Compound & Space group & Case & Method & Remark & Result \\
\hline
a-InGaZnO (In:Ga:Zn = 1:1:2) & - & O atom (bonded to 1 In and 3 Zn; 3.26 Å from the defect) at an O vacancy with one H 3.1 Å away (charge -1; as H on metal; the missing O was bonded to 1 In, 1 Ga and 2 Zn; the metals nearest to the vacant site are In at 1.7 Å, In at 2.1 Å, Zn at 2.2 Å, Ga at 2.7 Å and Zn at 3.2 Å) & r²SCAN & such values missed their lab check; a learned potential made the glass; metals trap two of the electrons, and in HSE06 such forms are almost never as stable as charge +1; includes a lasting rearrangement of the glass & ¹⁷O quadrupole coupling C_Q (eQV_zz/h) -0.95 MHz; electric-field-gradient (EFG) asymmetry η 0.80 \\
zinc-blende ZnS(110), with one H2S for each top Zn, a third of them split into SH and H & - & band of the S-H stretch of hydrogen-bonded SH2 bonded to Zn (the lower in wavenumber of 2 such; one mode per cell) at the reacting site after the step S-H* + SiMe3(NMe2) → S-SiMe3* + HNMe2, 1.2 nm² cell & r2SCAN+rVV10 & the product may have lower forms & ω_harm 1839 cm^-1; harmonic frequency of the deuterated isotopologue (D replacing H) 1323 cm^-1 \\
reaction Ru(EtCp)(dmpd)* → Ru(EtCp)* + dmpd* on Ru(0001) precovered with 3.8 NH per nm² & - & 1.59 nm² cell, dmpd: 2,4-dimethylpentadienyl & harmonic transition-state theory on RPBE//rev-vdW-DF2 & the barrier may be too high, as the path starts above the reactants' lowest state; the path may rise further; only an estimate, as no saddle converged; may be too fast, as any rise to the separated fragments isn't counted; the reactant is unbound in this method, so this means little & log10 of the rate constant of the forward reaction in s⁻¹ at 200 °C -11.3; log10 of the rate constant of the forward reaction in s⁻¹ at 300 °C -7.1; log10 of the rate constant of the forward reaction in s⁻¹ at 400 °C -4.2 \\
β-Si3N4(0001) with 6.0 NH2 and 6.0 NH per nm² & - & reaction N-InMe2* + N2H4 → N-InMe(NHNH2)* + CH4 (co-reactant's ligand exchange; following N-H* + InMe3 → N-InMe2* + CH4; the grafted In is bonded to one N and two NH2 of the surface), 1.50 nm² cell & r2SCAN+rVV10 & not checked against measurements; includes a rearrangement of the surface; other bonds change too & pre-reaction adsorption energy (negative = energetically favorable) -0.76 eV \\
N on O's site near the interface of amorphous Al2O3 on bixbyite In2O3(001) & - & 2.5 Å into the bixbyite In2O3 from interface 1 & HISS & one site in one model; includes a wider rearrangement of the stack; an unsure charge correction; the same calculation in HSE06 missed its lab check & (+5/+4) charge-transition level measured from the valence-band top of bixbyite In2O3 1.27 eV; (+4/0) charge-transition level measured from the valence-band top of bixbyite In2O3 2.41 eV \\
wz-AlN:In,La with 16.7% In and 16.7% La as percentages of all cation sites & - & σ = 0, Al32In8La8N48 SQS (one configuration), homogeneous P reversal, wurtzite → h-BN-like → inverted wurtzite & r²SCAN & not checked against measurements & polarisation switching barrier 329.2 meV per formula unit; ΔE between final and initial polarization states, E_final − E_initial, with dopants kept on their original sites -0.1 meV per formula unit; half of the polarisation reversal 2P_s along the c-axis 116.9 μC/cm² \\
InGaZnO4 & P2/m & W_In-Mg_Zn, Ga and Zn ordered in rows, charge +2, spin 1/2, on the In site with 6 O at a mean 2.19 Å, about C1 symmetry, nucleus: In with 6 O at 2.13 to 2.31 Å, 3.33 Å from the atom with the most spin & HSE & sensitive to the k-mesh; the isotropic part lacks core polarization & smallest-magnitude principal value of the ¹¹⁵In hyperfine tensor 38.6 MHz; principal ¹¹⁵In hyperfine coupling constant of intermediate magnitude 38.9 MHz; largest-magnitude principal component of the indium-115 hyperfine interaction 40.6 MHz \\
aqueous cleavage of the Si-N bond of Si(OSi(OH)3)(OH)2-NHSiH3 (a cluster model of nitride with silica on it) by HO2⁻ (keeping its O-O bond) & - & plus 3 explicit H2O, etchant conc. 1 M, proceeding associatively & ωB97M-V/SMD//B3LYP-D4 & this method missed its lab check; the change with temperature is unreliable; ωB97M-V's Si-N barriers are far below those from measured etch rates & largest free energy barrier at 80 °C measured from the reactants or any preceding minimum 41.8 kJ/mol; log10 of the reaction rate per bond in 1/s from the Eyring equation at 80 °C with 1 M etchant 6.7 \\
hydroxylated monoclinic HfO2(-111) surface with terminal and bridging OH densities of 2.3 and 2.3 nm⁻², respectively & - & reaction O-H* + Sb(NMe2)3 → O-Sb(NMe2)2* + HNMe2 (first ligand exchange), 1.31 nm² slab cell & RPBE//r2SCAN+rVV10 & not checked against measurements & ΔE_ads before reaction (negative if bound) 0.45 eV; overall reaction energy, from separated reactants to separated products -0.42 eV; ΔE_rxn from the separated reactants to the separated products, at the most favourable site found -0.36 eV; ΔE_rxn from the separated reactants to the adsorbed products, prior to desorption 0.18 eV; ΔE_des of the gaseous product -0.61 eV \\
a 5-atom Mg cluster on monolayer MoSe2 & - & lowest form found, unreacted with the surface & r2SCAN+rVV10 & this method missed its lab check; a larger cell may hold a lower, longer shape & detachment energy of one atom to an isolated adatom 0.73 eV \\
beta-Ga2O3 & C2/m & S_O, charge +1, spin 1/2, on the O site with 3 Ga at a mean 1.91 Å, about C1 symmetry, nucleus: Ga with 5 O at 1.92 to 2.12 Å and 1 S at 2.32 Å, 2.32 Å from the atom with the most spin & DD-PBE0 on HSE06 geometries & this charge is never the stable one; the sign means little, as η is near 1 & nuclear quadrupole coupling constant (NQCC) of gallium-69 8.82 MHz \\
HfC & Fm-3m & interstitial Sn & optB86b-vdW on r2SCAN geometries & not checked against measurements; it pushes an atom of C off its site & heat of solution of Sn from bulk tin 9.87 eV \\
clean Rh(111) & - & ordered monolayer of the sulfonic acid C6H6O3S (R-SO3H → RSO3* + ½ H2, R = phenyl), packing density 4.02 molecules/nm², 2 per supercell & r2SCAN+rVV10 on rev-vdW-DF2 geometries & not checked against measurements & average reaction energy per adsorbate (uncoated surface and gas as reference, negative = favourable) -1.84 eV; φ (uncoated substrate) 5.25 eV \\
wurtzite GaN & P63mc & S on N's site next to interstitial N, in its lowest form at each charge & HSE & not checked against measurements & formation energy relative to the unstrained crystal at -1.5% hydrostatic volume strain, defect charge 0 387 meV; formation energy relative to the unstrained crystal at +1.5% hydrostatic volume strain, defect charge 0 -376 meV; formation enthalpy change of the defect in charge state 0 with -2% equibiaxial strain in the (001) plane 799 meV; formation enthalpy change of the defect in charge state 0 with +2% equibiaxial strain in the (001) plane -810 meV; formation enthalpy change of the defect in charge state 0 with uniaxial loading along [100] to -1% strain, preferred orientation 46 meV; formation enthalpy change of the defect in charge state 0 with uniaxial loading along [100] to +1% strain, preferred orientation -184 meV \\
non-crystalline In-Zn oxide of metal composition In:Zn = 1:5 & - & O atom (neighbours Zn at 1.93 Å (which has 4 O), Zn at 1.96 Å (4 O), Zn at 2.00 Å (4 O), In at 2.15 Å (5 O)), melt-quench model no. 3, without defects, 1 eV smearing, energy calibration from the experimental ZnO peak position & r2SCAN with half a core hole & not checked against measurements; a learned potential made the glass & peak absorption cross section at the oxygen K edge (1st peak out of 5) 0.79 Mb; σ_peak (O K-edge, 2nd of 5 peaks) 0.92 Mb; O K-edge absorption cross section at the 3rd of 5 peaks 1.30 Mb; O K-edge absorption cross section at the 4th of 5 peaks 0.68 Mb; O K-edge absorption cross section at the 5th of 5 peaks 0.62 Mb \\
aqueous [GaF3(OH)(H2O)2]⁻ & - & octahedral, singlet & ωB97M-V/SMD//B3LYP-D4 with 12 explicit outer waters & - & summed IAO partial charge of the outer waters -0.19 e \\
a-InGaZnO (In:Ga:Zn = 3:2:1) & - & Zn atom (neighbours O at 2.00, 2.05, 2.06 and 2.07 Å; H at 1.71 Å; nearest metal In at 3.08 Å; 1.71 Å from the defect) at an O vacancy with one H 2.9 Å away (charge -1; as H on metal; the missing O was bonded to 1 In, 1 Ga and 2 Zn; the metals nearest to the vacant site are Ga at 1.7 Å, In at 1.9 Å, Zn at 2.2 Å, Zn at 2.3 Å and In at 3.6 Å) & r²SCAN & not checked against measurements; a learned potential made the glass; it may ionize in a larger cell; metals trap two of the electrons, and in HSE06 such forms are almost never as stable as charge +1; without the cell's charged background, about 0.2 eV higher per unit of positive charge; with the core hole its sign may differ & initial-state ΔBE(Zn 1s) vs. the Zn mean in the defect-free film -0.04 eV; Zn 1s binding energy shift in the initial-state approximation, relative to the same atom without the defect -0.12 eV \\
Pt atom inserted into amorphous W4N & - & geometry-optimized from the largest cavities, site average & RPBE on r2SCAN geometries & the same calculation in r2SCAN missed its lab check; a learned potential made the glass; some hops end in hardly any well; other atoms move most in some hops; the glass settled further at some sites; single hops understate the barrier to diffusion & minimum single-hop barrier 2.05 eV; solution energy at the transition state of the lowest-barrier hop (bulk Pt reference) 1.41 eV \\
α-cristobalite SiO2(101) surface with 4.9 single silanol groups per nm² & - & band of the O-H stretch of OH bonded to Si and Zr (one mode per cell) at the reacting site before the step Zr-O-H* + HfCl4 → Zr-O-HfCl3* + HCl (earlier: ZrCl4 binds at O-H and loses Cl as HCl, then H2O replaces the grafted group's Cl with OH, releasing HCl (three times)), lateral cell size 1.6 nm² & rev-vdW-DF2 & - & average length of the stretching bonds 0.979 angstrom \\
2H-AlN & - & Mg_Al-Be_Al, most stable geometry for each charge state & HSE & not checked against measurements & change in charged-state formation energy at EF = VBM, q = -1, hydrostatic ΔV/V = -1.5% 14 meV; change in charged-state formation energy at EF = VBM, q = -1, hydrostatic ΔV/V = +1.5% -22 meV; ΔE_form (-2% biaxial strain, (001) plane, q = -1, EF at VBM) 278 meV; ΔE_form (+2% biaxial strain, (001) plane, q = -1, EF at VBM) -343 meV; E_form(ε = -1%) − E_form(ε = 0), uniaxial σ ∥ [100], q = -1, EF = EV, lowest-energy orientation 54 meV; E_form(ε = +1%) − E_form(ε = 0), uniaxial σ ∥ [100], q = -1, EF = EV, lowest-energy orientation -63 meV \\
non-crystalline In-Zn oxide of metal composition In:Zn = 2:1 & - & O atom (bonded to 2 In and 2 Zn; 2.64 Å from the defect) at an O vacancy holding one H (charge +1; as H on metal; the missing O was bonded to 3 In; nearest metals In at 2.0 Å, In at 2.3 Å, In at 2.4 Å, In at 3.1 Å and In at 3.2 Å) & r²SCAN & not checked against measurements; a learned potential made the glass; the structure isn't a minimum in HSE06; without the cell's charged background, about 0.2 eV higher per unit of positive charge; with the core hole its sign may differ & initial-state ΔBE(O 1s) vs. the O mean in the defect-free film 0.06 eV; O 1s binding energy shift in the initial-state approximation, relative to the same atom without the defect 0.20 eV \\
Ru(tmm)(CO)3 adsorbed on Al/Ru-terminated RuAl(110) & - & tmm: trimethylenemethane & optB88-vdW//rev-vdW-DF2 & the same calculation in rev-vdW-DF2 missed its lab check on binding energies; a pose with a barely broken bond is lower; some starts fell apart, so it may be short-lived & ΔG of adsorption at 200 °C and a pressure of 10 Pa, harmonic adsorbate model -1.45 eV; ΔG of adsorption at 300 °C and a pressure of 10 Pa, harmonic adsorbate model -1.14 eV; ΔG of adsorption at 400 °C and a pressure of 10 Pa, harmonic adsorbate model -0.83 eV \\
a-InGaZnO (In:Ga:Zn = 2:1:2) & - & O atom (bonded to 2 In and 1 Ga; 3.16 Å from the defect) at an O vacancy (charge +2; the missing O was bonded to 1 In, 1 Ga and 1 Zn; nearest metals Ga at 1.9 Å, Zn at 2.0 Å, In at 2.6 Å, Ga at 3.3 Å and Ga at 3.3 Å) & HSE06 on r2SCAN geometries & such values missed their lab check; a learned potential made the glass; includes a lasting rearrangement of the glass & ¹⁷O quadrupole coupling C_Q (eQV_zz/h) 5.36 MHz \\
non-crystalline In-Ga oxide of metal composition In:Ga = 2:1 & - & O atom (bonded to 3 In; 2.92 Å from the defect) at an O vacancy holding one H (charge +1; as H on metal; the missing O was bonded to 2 In and 1 Ga; nearest metals Ga at 2.0 Å, In at 2.1 Å, In at 2.2 Å, In at 3.4 Å and In at 3.6 Å) & r²SCAN & such values missed their lab check; a learned potential made the glass; includes a lasting rearrangement of the glass & ¹⁷O quadrupole coupling C_Q (eQV_zz/h) 5.63 MHz; electric-field-gradient (EFG) asymmetry η 0.26 \\
non-crystalline In-Zn oxide of metal composition In:Zn = 5:1 & - & O atom (neighbours In at 2.10 Å (which has 5 O), In at 2.12 Å (5 O), In at 2.30 Å (6 O), In at 2.31 Å (5 O); 2.43 Å from the defect) at an O vacancy (charge 0; the missing O was bonded to 4 In; nearest metals In at 1.9 Å, In at 2.3 Å, In at 2.5 Å, In at 2.7 Å and Zn at 3.1 Å) & r2SCAN with half a core hole & such values missed their lab check; a learned potential made the glass; it may ionize in a larger cell & O K-edge absorption onset shift relative to the same atom without the defect -0.40 eV; O K-edge absorption centroid shift relative to the same atom without the defect -0.47 eV \\
first transition state in the aqueous oxidation of the Si-Si bond of SiF3-SiH2SiH3 (a cluster model of silicon) by peracetic acid & - & 3 further explicit waters, etchant at 1 mol/L, multistep oxidation; at this point: Si-O forms and H transfer & B3LYP-D4/C-PCM & - & Si(central)–Si(leaving) bond length 2.334 angstrom; absolute value of the imaginary frequency 215 cm^-1; length of the partially formed Si-O bond 2.099 angstrom; ∠(incoming group···central atom–leaving group) 89 deg \\
the aqueous cleavage of the Si-N bond of Si(NH2)F2-NHSiH3 (a cluster model of silicon nitride) by HF with H3PO4 & - & 3 further explicit waters, etchant at 1 mol/L, its parts already together, associative path & PBE0-D3(BJ)/SMD//B3LYP-D4 & this method missed its lab check & G_rel of the reactant complex (RC) at 25 °C, with the infinitely separated reactants set to zero 25.0 kJ/mol; ΔG of the first intermediate (adduct) vs. separated reactants at 25 °C -38.1 kJ/mol; G_rel of TS2 (Si–F forming, 2 × H transfer, 25 °C, zero at isolated reactants) 6.3 kJ/mol; relative Gibbs energy of the adduct INT2 (25 °C, separated reactants as zero) -28.0 kJ/mol; free energy at 25 °C of the third activated complex (2 hydrogen transfers) with the separated reactants taken as zero -28.0 kJ/mol; free energy of adduct intermediate IM3 with respect to the isolated reactants at 25 °C -94.2 kJ/mol \\
non-crystalline Ga-Zn oxide of metal composition Ga:Zn = 5:1 & - & Ga atom (neighbours O at 1.86, 1.92, 1.92, 1.94 and 2.03 Å; nearest metal Ga at 2.83 Å; 7.41 Å from the defect) at an O vacancy (charge +1; the missing O was bonded to 4 Ga; nearest metals Ga at 1.8 Å, Ga at 2.0 Å, Ga at 2.2 Å, Ga at 2.4 Å and Ga at 3.0 Å) & r²SCAN & not checked against measurements; a learned potential made the glass; this method's Ga and In couplings were 30 to 70% too small in two measured radicals; the isotropic part lacks core polarization; this form is never the stable one in HSE06 & isotropic component of the ⁶⁹Ga hyperfine coupling tensor 70.1 MHz; ⁶⁹Ga principal HFCC (smallest in magnitude) 68.1 MHz; ⁶⁹Ga hyperfine tensor eigenvalue of second-largest magnitude 68.6 MHz; largest-magnitude principal value of the ⁶⁹Ga hyperfine tensor 73.5 MHz \\
Si(100)-(2×1), with one F on each dimer atom & - & etch step F2(g) → F (on a further Si) + F (on the site's neighbour Si and the site's own Si), with the surface's Si-Si (the named bond) parted (the first reaction of F2 near the Si-Si back bond of (*Si)2(*SiF)SiF; biaxially strained by -2%), 1.14 nm² cell & HSE06-D3(BJ)//r2SCAN+rVV10 & its k-points omit Γ, so the gap may be too wide & calculated band gap of the thin slab before the reaction step, including surface states 1.87 eV; highest occupied level of the slab relative to the vacuum level before reaction -6.98 eV; lowest unoccupied level of the slab relative to the vacuum level before reaction -5.11 eV; calculated band gap of the thin slab with adsorbed products, including surface states 1.66 eV \\
O vacancy with added H near the HfO2/Ge(001) interface & - & located 0.4 Å into the amorphous HfO2 film from interface 1, the upper (001) germanium surface & HSE & one site in one model; the passivant doesn't stay bonded at the defect; includes a wider rearrangement of the stack; this method missed its lab check & Et − Ev (+3/+1), Ge 0.17 eV \\
adsorbed SiF3N(CH3)2 on Ni–Si-terminated NiSi(010) (lattice constants ordered b < a < c) & - & - & optB88-vdW//rev-vdW-DF2 & the same calculation in rev-vdW-DF2 missed its lab check on binding energies & ΔG of adsorption at 200 °C and a pressure of 10 Pa, harmonic adsorbate model 0.74 eV; ΔG of adsorption at 300 °C and a pressure of 10 Pa, harmonic adsorbate model 1.01 eV; ΔG of adsorption at 400 °C and a pressure of 10 Pa, harmonic adsorbate model 1.28 eV \\
amorphous In-Ga oxide (In:Ga = 1:5) & - & In atom (neighbours O at 2.07, 2.12, 2.13, 2.15 and 2.19 Å; nearest metal Ga at 3.05 Å; 4.55 Å from the defect) at an O vacancy (charge +1; the missing O was bonded to 3 Ga; nearest metals Ga at 1.9 Å, Ga at 2.0 Å, Ga at 2.4 Å, Ga at 2.9 Å and In at 3.7 Å) & LAK on r2SCAN geometries & a learned potential made the glass; this form is never the stable one in HSE06 & s-projected atomic spin population (PAW sphere) 0.002 electrons; p-orbital spin population in the atom's PAW sphere 0.001 electrons; d-orbital spin population in the atom's PAW sphere 0.001 electrons \\